At the r2SCAN level, CuAuAl2 (Pmm2, #25) shows a stiffness matrix element C11 of 122 GPa, a stiffness matrix element C12 of 111 GPa, a stiffness matrix element C13 of 95.5 GPa, a stiffness matrix element C22 of 153 GPa, a stiffness matrix element C23 of 99.7 GPa and a stiffness matrix element C33 of 266 GPa. According to r2SCAN, MgPt3(SO4)6 (R3, #146) has a stiffness matrix element C15 of 1.6 GPa. At the r2SCAN level, FeIrP (F-43m) (remark: elastically unstable) shows a stiffness matrix element C11 of 356 GPa, a stiffness matrix element C12 of 128 GPa and a stiffness matrix element C44 of 9.2 GPa. According to r2SCAN+rVV10, MnSb3 (Im-3, #204) has a stiffness matrix element C11 of 93.1 GPa, a stiffness matrix element C12 of 16.1 GPa and a stiffness matrix element C44 of 26.1 GPa. At the r2SCAN+U level, Sr3YCr2O8 (P1, #1) shows a stiffness matrix element C44 of 79.3 GPa, a stiffness matrix element C55 of 79.4 GPa, a stiffness matrix element C66 of 99.3 GPa, a stiffness matrix element C14 of 0.1 GPa, a stiffness matrix element C15 of 5.9 GPa and a stiffness matrix element C16 of -2.6 GPa. At the r2SCAN level, B2 OsAl shows a stiffness matrix element C11 of 387 GPa, a stiffness matrix element C12 of 192 GPa and a stiffness matrix element C44 of 164 GPa. According to r2SCAN, Sc4Rh2Pd3 (P-3m1, #164) has a stiffness matrix element C11 of 195 GPa, a stiffness matrix element C12 of 128 GPa, a stiffness matrix element C13 of 94.1 GPa, a stiffness matrix element C33 of 181 GPa, a stiffness matrix element C44 of 36.0 GPa and a stiffness matrix element C14 of -22.3 GPa. At the r2SCAN level, Ti6ZnAl2 (C2/m) shows a stiffness matrix element C44 of 93.5 GPa, a stiffness matrix element C55 of 21.4 GPa, a stiffness matrix element C66 of 101 GPa, a stiffness matrix element C15 of -18.6 GPa, a stiffness matrix element C25 of 16.6 GPa and a stiffness matrix element C35 of -3.9 GPa.